Computed values

Crystal & Space group & measured & Method & E_f [eV atom⁻¹] \\
\hline
Sc2Te4O11 & C2/c & - & DFT (r2SCAN) & -1.9 \\
P & #139 & P (red): formation enthalpy = -18 kJ/mol (298 K, relative to white phosphorus) & optB86b-vdW & 0.2 \\